Simulation summary

We ran GGA-PBEsol on the band of the symmetric C-H stretch of CH3 bonded to Si (3 modes per cell) at the reacting site after the step Si-H* + SiMe3(NMe2) → Si-SiMe3* + HNMe2 on fully H-covered Si(111) surface (one terminal H per first-layer Si) (1.2 nm² per periodic cell) (remark: the product may have lower forms) and found that its mean bond length ⟨r⟩ of the stretching bonds is 1.104 angstrom. When the band of the O-H stretch of hydrogen-bonded OH bonded to Si (the 2nd highest in wavenumber of 3 such; one mode per cell) at the reacting site before the step O-H* + HfCl4 → O-HfCl3* + HCl on a-SiO2 (4.1 OH/nm²) (1.5 nm² per periodic cell) is calculated with rev-vdW-DF2 (remark: one small patch, and a learned potential made the glass), the mean bond length ⟨r⟩ of the stretching bonds is 0.985 angstrom.